DFT results

Within PBEsol (partly with r2SCAN force constants) + T-matrix and Boltzmann transport, substitutional Ti on the C site (Ti_C) in 4H-CSi (4H structure, Ti relaxed to an interstitial-like position next to the vacant hexagonal carbon site, defect charge +2, 1×10²⁰ defects per cm³, excluding scattering by free carriers, mean over crystal directions) (remark: the same calculation in r2SCAN missed its lab check on dopants that give free carriers; the defect's scattering is probably a little low; from a small supercell, whose images affect the defect strongly) is found to have a lattice contribution to thermal conductivity at room temperature including boundary scattering with Lb = 20 nm of 20.1 W/mK, a lattice contribution to thermal conductivity at room temperature including boundary scattering with Lb = 100 nm of 36.7 W/mK and a lattice contribution to thermal conductivity at room temperature including boundary scattering with Lb = 1000 nm of 62.6 W/mK.